Computed values

At the r²SCAN+rVV10 level, C₂₄H₁₄O₄ (P-1) shows an electron density of states mass of 6.0 m_e, an effective density of conduction states at 300 K of 3.7e+20 per cm³, a distance to the next conduction band of 0.21 eV, a hole mass of 10 m_e, a hole density of states mass of 7.7 m_e and an effective density of valence states at 300 K of 5.4e+20 per cm³. According to DFT (r2SCAN), MgCdGa₄S₈ (P-4) has an electron density of states mass of 0.26 m_e, an effective density of conduction states at 300 K of 3.4e+18 per cm³, a distance to the next conduction band of 0.80 eV, a hole mass of 1.6 m_e, a hole density of states mass of 3.5 m_e and an effective density of valence states at 300 K of 1.6e+20 per cm³. At the r²SCAN+U+rVV10 level, Rb₃Hg₂MnCl₉ (P-3m1) shows an electron density of states mass of 0.24 m_e, an effective density of conduction states at 300 K of 2.9e+18 per cm³, a distance to the next conduction band of its spin of 1.87 eV, a hole mass of 0.57 m_e, a hole density of states mass of 1.3 m_e and an effective density of valence states at 300 K of 3.9e+19 per cm³. At the r²SCAN+U+rVV10 level, In2CrSnCl6 (P-1) shows an electron density of states mass of 4.7 m_e, an effective density of conduction states at 300 K of 2.5e+20 per cm³, a distance to the next conduction band of its spin of 0.92 eV, a hole mass of 2.2 m_e, a hole density of states mass of 2.5 m_e and an effective density of valence states at 300 K of 1e+20 per cm³. According to DFT (r2SCAN), NaTlZrF₆ (P-31c) has an electron density of states mass of 2.3 m_e, an effective density of conduction states at 300 K of 8.5e+19 per cm³, a distance to the next conduction band of 0.06 eV, a hole mass of 1.9 m_e, a hole density of states mass of 1.8 m_e and an effective density of valence states at 300 K of 6.2e+19 per cm³. According to DFT (r2SCAN), SrB₄S₇ (Pmn2₁) has an electron density of states mass of 1.3 m_e, an effective density of conduction states at 300 K of 3.9e+19 per cm³, a distance to the next conduction band of 0.13 eV, a hole mass of 2.2 m_e, a hole density of states mass of 5.4 m_e and an effective density of valence states at 300 K of 3.2e+20 per cm³. At the DFT (r2SCAN) level, Li₂CaPbCl₆ (R3) shows an electron density of states mass of 1.2 m_e, an effective density of conduction states at 300 K of 3.3e+19 per cm³, a distance to the next conduction band of 0.81 eV, a hole mass of 4.6 m_e, a hole density of states mass of 14 m_e and an effective density of valence states at 300 K of 1.3e+21 per cm³. According to r²SCAN+rVV10, Cs₃Sc₃NpSe₈ (R-3m) has an electron density of states mass of 6.4 m_e, an effective density of conduction states at 300 K of 4e+20 per cm³, a distance to the next conduction band of its spin of 0.02 eV, a hole mass of 3.7 m_e, a hole density of states mass of 3.7 m_e and an effective density of valence states at 300 K of 1.8e+20 per cm³. At the r²SCAN+rVV10 level, NaNdGa₄Se₈ (Fddd) shows an electron density of states mass of 0.68 m_e, an effective density of conduction states at 300 K of 1.4e+19 per cm³, a distance to the next conduction band of 0.45 eV, a hole mass of 1.0 m_e, a hole density of states mass of 2.1 m_e and an effective density of valence states at 300 K of 7.6e+19 per cm³. At the r²SCAN+rVV10 level, C₁₆H₁₅AgClN₃ (P-1) shows an electron density of states mass of 7.8 m_e, an effective density of conduction states at 300 K of 5.5e+20 per cm³, a distance to the next conduction band of 0.00 eV, a hole mass of 28 m_e, a hole density of states mass of 8.4 m_e and an effective density of valence states at 300 K of 6.1e+20 per cm³. At the DFT (r2SCAN) level, Rb₃Sc₂F₉ (R-3c) shows an electron density of states mass of 11 m_e, an effective density of conduction states at 300 K of 9.4e+20 per cm³, a distance to the next conduction band of 0.04 eV, a hole mass of 10 m_e, a hole density of states mass of 9.3 m_e and an effective density of valence states at 300 K of 7.2e+20 per cm³. According to r²SCAN+rVV10, C₁₅H₁₃NO₃ (P-1) has an electron density of states mass of 5.6 m_e, an effective density of conduction states at 300 K of 3.3e+20 per cm³, a distance to the next conduction band of 0.11 eV, a hole mass of 4.1 m_e, a hole density of states mass of 4.4 m_e and an effective density of valence states at 300 K of 2.3e+20 per cm³. According to DFT (r2SCAN), Cu₃MgScSe₄ (P-43m) has an electron density of states mass of 0.30 m_e, an effective density of conduction states at 300 K of 4.2e+18 per cm³, a distance to the next conduction band of 0.39 eV, a hole mass of 1.2 m_e, a hole density of states mass of 3.1 m_e and an effective density of valence states at 300 K of 1.3e+20 per cm³. According to r²SCAN+rVV10, Tl₂US₄ (Pbam) has an electron density of states mass of 8.9 m_e, an effective density of conduction states at 300 K of 6.7e+20 per cm³, a distance to the next conduction band of 0.00 eV, a hole mass of 1.0 m_e, a hole density of states mass of 1.1 m_e and an effective density of valence states at 300 K of 2.8e+19 per cm³. At the DFT (r2SCAN) level, CsRb₂Al₃F₁₂ (R-3m) shows an electron density of states mass of 0.53 m_e, an effective density of conduction states at 300 K of 9.7e+18 per cm³, a distance to the next conduction band of 2.05 eV, a hole mass of 7.9 m_e, a hole density of states mass of 18 m_e and an effective density of valence states at 300 K of 1.8e+21 per cm³. According to DFT (r2SCAN), ScP₂O₇ (P2₁) has an electron density of states mass of 9.3 m_e, an effective density of conduction states at 300 K of 7.1e+20 per cm³, a distance to the next conduction band of its spin of 0.00 eV, a hole mass of 5.3 m_e, a hole density of states mass of 3.7 m_e and an effective density of valence states at 300 K of 1.8e+20 per cm³. According to r²SCAN+rVV10, KAgHgBr₆ (P1) has an electron density of states mass of 3.1 m_e, an effective density of conduction states at 300 K of 1.4e+20 per cm³, a distance to the next conduction band of 0.87 eV, a hole mass of 2.2 m_e, a hole density of states mass of 3.8 m_e and an effective density of valence states at 300 K of 1.9e+20 per cm³. At the DFT (r2SCAN) level, CuSe₃O₉ (Cc) shows an electron density of states mass of 4.1 m_e, an effective density of conduction states at 300 K of 2.1e+20 per cm³, a distance to the next conduction band of its spin of 0.00 eV, a distance to the conduction bottom of the other spin of 1.18 eV, a hole mass of 14 m_e and a hole density of states mass of 8.7 m_e. At the r²SCAN+U level, Li₂Fe₃SbO₈ (P6₃mc) shows an electron density of states mass of 8.9 m_e, an effective density of conduction states at 300 K of 6.6e+20 per cm³, a distance to the next conduction band of its spin of 0.00 eV, a hole mass of 2.3 m_e, a hole density of states mass of 6.5 m_e and an effective density of valence states at 300 K of 4.1e+20 per cm³. According to DFT (r2SCAN), Rb₂TlTaO₄ (I-4) has an electron density of states mass of 1.7 m_e, an effective density of conduction states at 300 K of 5.4e+19 per cm³, a distance to the next conduction band of 2.08 eV, a hole mass of 7.2 m_e, a hole density of states mass of 15 m_e and an effective density of valence states at 300 K of 1.4e+21 per cm³. At the DFT (r2SCAN) level, Tl₃NpF₇ (Cm) shows an electron density of states mass of 36 m_e, an effective density of conduction states at 300 K of 5.4e+21 per cm³, a distance to the next conduction band of its spin of 0.00 eV, a hole density of states mass of 28 m_e, an effective density of valence states at 300 K of 3.6e+21 per cm³ and a distance to the next valence band of its spin of 0.00 eV. According to DFT (r2SCAN), Ca₂EuSbO₆ (Pc) has an electron density of states mass of 13 m_e, an effective density of conduction states at 300 K of 1.2e+21 per cm³, a distance to the next conduction band of its spin of 0.00 eV, a distance to the conduction bottom of the other spin of 3.81 eV, a hole mass of 12 m_e and a hole density of states mass of 8.3 m_e. At the r²SCAN+rVV10 level, C₁₁H₁₄CuN₄O₇ (P-1) shows an electron density of states mass of 20 m_e, an effective density of conduction states at 300 K of 2.2e+21 per cm³, a distance to the next conduction band of its spin of 0.86 eV, a hole density of states mass of 15 m_e, an effective density of valence states at 300 K of 1.4e+21 per cm³ and a distance to the next valence band of its spin of 0.18 eV. According to r²SCAN+rVV10, KErSnCl₆ (P312) has an electron density of states mass of 2.4 m_e, an effective density of conduction states at 300 K of 9.5e+19 per cm³, a distance to the next conduction band of 0.36 eV, a hole mass of 5.6 m_e, a hole density of states mass of 7.1 m_e and an effective density of valence states at 300 K of 4.8e+20 per cm³. At the r²SCAN+rVV10 level, Tl₂NpCl₄F₂ (C2/m) shows an electron density of states mass of 11 m_e, an effective density of conduction states at 300 K of 9.6e+20 per cm³, a distance to the next conduction band of its spin of 0.00 eV, a distance to the conduction bottom of the other spin of 0.38 eV, a hole mass of 32 m_e and a hole density of states mass of 12 m_e. At the DFT (r2SCAN) level, Tl2BaPaF8 (I-4m2) shows an electron density of states mass of 13 m_e, an effective density of conduction states at 300 K of 1.2e+21 per cm³, a distance to the next conduction band of its spin of 0.00 eV, a distance to the conduction bottom of the other spin of 0.47 eV, a hole density of states mass of 29 m_e and an effective density of valence states at 300 K of 3.8e+21 per cm³. According to r²SCAN+rVV10, Rb₂NaLuCl₆ (Fm-3m) has an electron density of states mass of 0.53 m_e, an effective density of conduction states at 300 K of 9.8e+18 per cm³, a distance to the next conduction band of 0.02 eV, a hole mass of 2.3 m_e, a hole density of states mass of 8.6 m_e and an effective density of valence states at 300 K of 6.3e+20 per cm³. According to DFT (r2SCAN), Ca₃Y₂NpN₆ (C2/m) has an electron density of states mass of 8.4 m_e, an effective density of conduction states at 300 K of 6.1e+20 per cm³, a distance to the next conduction band of its spin of 0.01 eV, a hole density of states mass of 22 m_e, an effective density of valence states at 300 K of 2.6e+21 per cm³ and a distance to the next valence band of its spin of 0.29 eV. At the r²SCAN+U level, vanadium(III) phosphate (Pnma) shows an electron density of states mass of 26 m_e, an effective density of conduction states at 300 K of 3.4e+21 per cm³, a distance to the next conduction band of its spin of 0.00 eV, a hole mass of 41 m_e, a hole density of states mass of 23 m_e and an effective density of valence states at 300 K of 2.9e+21 per cm³. According to r²SCAN+rVV10, RbK₂AlSb₂ (Ibam) has an electron density of states mass of 0.21 m_e, an effective density of conduction states at 300 K of 2.3e+18 per cm³, a distance to the next conduction band of 0.70 eV, a hole mass of 1.0 m_e, a hole density of states mass of 2.4 m_e and an effective density of valence states at 300 K of 9.1e+19 per cm³. According to r²SCAN+rVV10, HgZnTe₂ (Pmn2₁) has an electron density of states mass of 0.052 m_e, an effective density of conduction states at 300 K of 3e+17 per cm³, a distance to the next conduction band of 1.41 eV, a hole mass of 0.39 m_e, a hole density of states mass of 0.84 m_e and an effective density of valence states at 300 K of 1.9e+19 per cm³. At the r²SCAN+rVV10 level, C₁₄H₁₂ClIN₂O₃ (P-1) shows an electron density of states mass of 4.9 m_e, an effective density of conduction states at 300 K of 2.7e+20 per cm³, a distance to the next conduction band of 0.00 eV, a hole mass of 8.3 m_e, a hole density of states mass of 5.2 m_e and an effective density of valence states at 300 K of 3e+20 per cm³.